HSE06 gives TiFeP (space group P6̄2m) (remark: doubtful: it includes the strain energy of another functional's geometry) an enthalpy of formation of -0.7 eV per atom.

mBEEF predicts that La₂PtAl₆Si₄(101̄1) surface (space group R3̄m) (3.6 Å film) (remark: doubtful: it includes the strain energy of another functional's geometry) has a surface energy of 1.2 J m⁻².

LDA gives Ir substituting for Si in Si2N2O (space group Cmc21) (1 in 24) a net μ_spin per cell of 1.001 μ_B and a largest on-site spin moment of 0.524 μ_B.

r2SCAN gives a neutral Nb-on-V antisite in V2NbTa2C5 (space group R-3m) (40-atom cell, from the pure elements) a formation energy E_f of -0.1 eV.

HSE06 predicts that the point defect Pb(Al) (site 1 of 2) in strontium dialuminate (SrAl₄O₇) (space group C2/c) (1 in 16) has a length of lattice vector a of 13.24 Å, a cell parameter along the b axis of 9.131 Å, a c-axis length of 5.571 Å, an average nearest-neighbor distance at the 4-coordinate dopant site of 2.182 Å and a ΔV_atom/V_atom of 2.817 %.

SevenNet-0 (machine-learned potential) gives the point defect Vac(Pd)⁰ (next to 4 Cu, 4 Pd and 4 Sn) in Pd₄Cu₃Sn₂ (space group C2/m) (36-atom cell, from the pure elements) a formation energy E_f of 0.9 eV.

PBEsol predicts that the point defect Al(Sn) in TiSnTe₄ (space group I4̄) (1 in 5) has a substitution energy of -0.2 eV.

TASK gives BaCrS₂(100) surface (space group P4/nmm) (11.4 Å film) a workfunction of 3.2 eV.

LDA gives a (112̄0)-oriented surface of dibarium nitride (Ba₂N) (space group R3̄m) (5.9 Å film) a workfunction of 2.3 eV.

BEEF-vdW predicts that Pt₅Cu₃ (space group R3̄m) has a compression modulus of 185 GPa.

r2SCAN+D3(BJ)-ATM gives the point defect Hᵢ⁰ in HfPt₄Se₁₀ (space group P3̄m1) (45-atom cell, from the pure elements) (remark: doubtful: it includes the strain energy of another functional's geometry) a formation energy E_f of 1.0 eV.

SCAN+rVV10 predicts that the point defect Se(P) in Zn₂SnSiP₄ (space group I4̄) (1 in 16) (remark: doubtful: it includes the strain energy of another functional's geometry) has a substitution energy of 0.7 eV.